HISS predicts that a C dangling bond (backed by three Si, a C adatom over a second-layer C) with added SH near the interface of SiO2 on the polar faces of 4H-SiC (0.4 Å from interface 1 on the amorphous SiO$_{2}$ side, Si-face (0001) 4H-SiC/SiO$_{2}$ interface) (remark: one site in one model; a lower structure may be missing; the passivant also bonds to other atoms; the defect moves or rebonds away from this site; the same calculation in HSE06 missed its lab check) has a thermodynamic transition level ε(+2/+1) relative to the 4H-SiC valence band maximum of 1.06 eV.